Simulation summary

Task: estimate the RPBE ΔSCF on r²SCAN+rVV10 geometries result for a surface Ru atom (bonded to 9 Ru, and to N of the adsorbate; 0.1 Å above the adsorbate-free surface's top heavy atom; one of 4 alike) beside the adsorbed product of the step N2H4 → NH2* + NH2* (N2H4 dissociates at its N-N bond) on Ru(0001) (clean surface) (adsorbed at an areal density of 0.99/nm²) (remark: the product may have lower forms).
Answer: Ru 3d5/2 core-level binding energy relative to EF (calibrated against one experimental peak) 279.84 eV and Ru 3d5/2 binding energy shift relative to the substrate peak -0.15 eV